Computed values

crystal  functional  remark  activation barrier from the separately adsorbed reactants [eV]
Al(CH3)2_ads + MoO2Cl2_ads → Al(CH3)2Cl_ads + MoO2Cl_ads over Mo(110)  RPBE//rev-vdW-DF2  only an estimate, as no saddle converged  0.43
CH3C(O)CHC(CH2)O* + O* -> CH2C(O)CHC(CH2)O* + OH* on Ru (10-15)  rev-vdW-DF2  this method missed its lab check  1.33